At the r²SCAN+rVV10 with HSE06 band edges level, I4₁/amd YSi₂(103) on a P6₃/mmc MnTe(10-12) substrate (remark: this method failed a lab check: a barrier's change between two metals on one substrate) shows a ΦBn of 0.905 eV and a ΦBp of 0.160 eV. According to r²SCAN+rVV10 with HSE06 band edges, P-3m1 SiTe₂(0001) on a P-4m2 AlGaAs₂(112) [zincblende (110)] substrate, fit 3 (remark: this method failed a lab check: a barrier's change between two metals on one substrate) has a ΦBn of 0.886 eV and a ΦBp of 0.864 eV. At the r²SCAN+rVV10 with HSE06 band edges level, R-3c LaCuO₃(01-12) on a C2/c Y₂MoO₆(100) substrate (remark: this method failed a lab check: a barrier's change between two metals on one substrate) shows a ΦBn of 0.817 eV and a ΦBp of 2.51 eV. According to r²SCAN+rVV10 with HSE06 band edges, Fm-3m Ag(111) on an I4/mmm SrO₂(001) substrate (remark: this method failed a lab check: a barrier's change between two metals on one substrate) has a ΦBn of 3.38 eV and a ΦBp of 1.33 eV. According to r²SCAN with HSE06 band edges, Na on Ge(001) (remark: this method failed a lab check: a barrier's change between two contacts on one III–V crystal; this method failed a lab check: a barrier's change between two nitrides or other such compounds on Si or Ge) has a ΦBn of 0.477 eV and a ΦBp of 0.175 eV. According to r²SCAN+rVV10 with HSE06 band edges, Pm-3m YZn(100) on a P4/nmm Ba₂OTe(001) substrate (remark: this method failed a lab check: a barrier's change between two metals on one substrate) has a ΦBn of 0.651 eV and a ΦBp of 1.76 eV. According to r²SCAN+rVV10 with HSE06 band edges, P2₁/c Pt₅Se₄(001) on a Fm-3m Na₂Te(111) substrate (remark: this method failed a lab check: a barrier's change between two metals on one substrate) has a ΦBn of 1.67 eV and a ΦBp of 1.05 eV. According to r²SCAN+rVV10 with HSE06 band edges, Pm-3m VTc(111) on a C2/c GdNbO₄(010) substrate (remark: this method failed a lab check: a barrier's change between two metals on one substrate; 4f levels left out) has a ΦBn of 0.785 eV and a ΦBp of 4.40 eV.